{"formula": "clean TiN(100)", "case": "reaction Ru(tmm)(CO)3 → Ru(tmm)(CO)2* + CO* (Ru(tmm)(CO)3 = tricarbonyl(trimethylenemethane)ruthenium) at a full inhibitor layer of pyridine (bound by pyridine → C5H4N* + ½ H2; 4.5 per nm²), less one molecule per cell,, 1.78 nm² of surface per supercell", "xc": "r²SCAN+rVV10", "remark": "not checked against measurements", "apparent barrier (transition state vs. separated reactants) [eV]": 1.40, "transition-state energy relative to the adsorbed state [eV]": 1.88, "change in transition-state energy due to the inhibitor (inhibited − uninhibited, most favorable site on each) [eV]": 2.17, "reaction energy from the separated reactants to the adsorbed products [eV]": 0.31}
{"formula": "a-InGaZnO4 (6.9 OH/nm²)", "case": "band of the bend of OH bonded to Ga (the lower in wavenumber of 2 such; one mode per cell), computational cell 1.2 nm² in area", "xc": "r²SCAN+rVV10", "remark": "such values missed their lab check in r2SCAN+rVV10; one small patch, and a learned potential made the glass", "band position (harmonic approximation) [cm⁻¹]": 821}
{"formula": "HfF4(100) surface", "case": "ligand transfer F* + SiCl2(CH3)2 → Cl* + SiFCl(CH3)2, which hands Cl to a top Hf atom (originally bonded to 6 F), periodic surface cell, 1.52 nm² in area", "xc": "rev-vdW-DF2//r²SCAN+rVV10", "remark": "r2SCAN+rVV10 missed its lab check on barriers", "intrinsic barrier from the adsorbed state [eV]": 0.96, "energy of the transition state relative to the isolated reactants [eV]": 0.23, "energy barrier of the back reaction from the adsorbed products [eV]": 0.89, "overall activation energy with desorption included, taken as the largest climb from any state to a later one [eV]": 0.96}
{"formula": "reaction Mo(CH2CHCH2)Cp(CO)2* + H* → Mo(CH2CHCH2)(CO)2* + CpH* on Mo(321)", "xc": "optB88-vdW//rev-vdW-DF2", "remark": "the same calculation in rev-vdW-DF2 missed its lab check; the barrier may be far too high, as the path may not begin at the reactant's lowest pose; only an estimate, as no saddle converged", "activation energy relative to the separately adsorbed reactants [eV]": 2.70}
{"formula": "a-In–Ga–Zn–O with cation ratio In:Ga:Zn = 1:2:1", "case": "O vacancy (charge +1; the missing O was bonded to 1 In, 1 Ga and 1 Zn; nearest metals In at 1.9 Å, Zn at 2.0 Å, Ga at 2.7 Å, Zn at 3.4 Å and Ga at 3.5 Å)", "xc": "LAK on r²SCAN geometries", "remark": "not checked against measurements; a learned potential made the glass; it may ionize in a larger cell; this form is never the stable one in HSE06", "rms width of the whole ESR spectrum from In, Ga and H hyperfine coupling [mT]": 376.6, "rms width of the whole ESR spectrum from In, Ga and H hyperfine coupling with the dominant nucleus omitted [mT]": 13.2, "unpaired-spin participation ratio relative to the cell size (about 170 atoms)": 0.044}
{"formula": "reactant complex of the gas-phase oxidative addition MoCp(CO)(NO) + Si2H6 → Mo(SiH3)2Cp(CO)(NO)", "case": "singlet state", "xc": "PW6B95-D3(BJ)//ωB97X-D3(BJ) (ωB97X-V for some structures)", "remark": "not checked against measurements", "relative enthalpy at 298 K (vs. separated reactants) [kJ mol⁻¹]": -156.7}
{"formula": "bulk NiCl2", "sg": "R-3m", "case": "etch reaction NiCl2(s) + CF3COOH(g) → NiCl(CF3COO)(g) + HCl(g)", "xc": "ωB97M-V//r²SCAN+rVV10", "remark": "only r2SCAN+rVV10 has a lab check's verdict", "energy of the overall reaction per atom removed [eV]": 2.85}
{"formula": "amorphous Al2O3 with 7.2 OH per nm²", "case": "reaction O-H* + WCl5 → O-WCl4* + HCl at a full inhibitor layer of aniline (bound by aniline + OH* → C6H6N* + H2O; 4.5 per nm²), less one molecule per cell,, 1.11 nm² cell, gas at 10 Pa", "xc": "transition-state theory on r²SCAN+rVV10", "remark": "not checked against measurements; a surface atom is drawn up, over an unknown barrier; an unconfirmed saddle; one patch of a glass that a learned potential made; the slab has a lower form; with estimated vibrations", "log10 of the net rate per site in s⁻¹ at 250 °C, for this reaction in the absence of competing ones": -13.1, "log10 of the net rate per site in s⁻¹ at 400 °C, for this reaction in the absence of competing ones": -10.3, "log10 of the net rate per site in s⁻¹ at 550 °C, for this reaction in the absence of competing ones": -8.5}
{"formula": "surface scission of the Al–CH3CH(CH2)CH3 bond, Al(CH3CH(CH2)CH3)* → Al* + CH3CH(CH2)CH3*, on CoAl(110) with mixed Al/Co termination", "xc": "optB88-vdW//rev-vdW-DF2", "remark": "this method puts whole depositions too far uphill", "ΔE_rxn (species adsorbed separately) [eV]": 0.68}
{"formula": "Ti in place of one Si atom 2.8 Å below the Si/Ti-terminated C54-TiSi2(131) surface", "case": "axis convention a < b < c", "xc": "r²SCAN+rVV10 on rescaled rev-vdW-DF2 geometries", "remark": "the same calculation in rev-vdW-DF2 missed its lab check on pure metals", "energy to replace one silicon atom with titanium using the elemental solids as reservoirs [eV]": 0.52, "E_seg (vs. equivalent site 4.6 Å deep, negative when this site is preferred) [eV]": -0.31}
{"formula": "α-cristobalite SiO2(101) with 4.9 single silanols per nm²", "case": "surface O atom (bonded to H and Si, and to Hf of the adsorbate; level with the adsorbate-free surface's top heavy atom) beside the adsorbed product of the step O-Hf(NEtMe)3* + MeNH2 → O-Hf(NHMe)(NEtMe)2* + HNEtMe (earlier: Hf(NEtMe)4 binds at O-H and loses NEtMe as HNEtMe), coverage 0.61 per nm²", "xc": "HSE06 ΔSCF on r²SCAN+rVV10 geometries", "remark": "its lab check passed, but had no case like this; the product may have lower forms", "O 1s core-electron binding energy (CEBE) from the adsorbate-free substrate's vacuum level on a scale anchored to one measured line [eV]": 538.97, "O 1s BE shift from the substrate signal [eV]": 1.02}
{"formula": "amorphous GaZnO_x (Ga/Zn = 1/5)", "case": "O atom (bonded to 1 Ga and 3 Zn; 3.46 Å from the defect) at interstitial H (charge -1; as H on metal; nearest metals Zn at 1.6 Å, Zn at 2.7 Å, Zn at 2.8 Å, Zn at 3.0 Å and Zn at 3.2 Å)", "xc": "r²SCAN", "remark": "such values missed their lab check; a learned potential made the glass; usually not the lowest form at this charge; includes a lasting rearrangement of the glass", "¹⁷O quadrupolar coupling constant C_Q [MHz]": -3.27, "electric field gradient asymmetry parameter": 0.54}